When L21 Co2FeAl (uniaxial ε_[001] = +1.5%, ε_⊥ = 0) is calculated with EAM (force field), the energy relative to the unstrained cell is 1.853 meV/atom and the uniaxial stress, positive in tension is 3.176 GPa. When Ag2ZnC4N4S4 [C2/c] (uniaxial ε_[100] = +1.5%, ε_⊥ = 0) is calculated with GGA-PBEsol, the energy relative to the unstrained cell is 0.391 meV/atom and the uniaxial stress, positive in tension is 0.580 GPa.